Simulation summary

* tetragonal Ho₃N₄OP [I4/mcm]: r²SCAN conduction-band density-of-states effective mass 0.96 m_e, effective density of states for electrons at T = 300 K 2.4e+19 cm⁻³, energy separation to the next conduction band 0.84 eV, hole eff. mass 0.81 m_e, density of states effective mass of holes 1.7 m_e, N_v at 300 K 5.5e+19 cm⁻³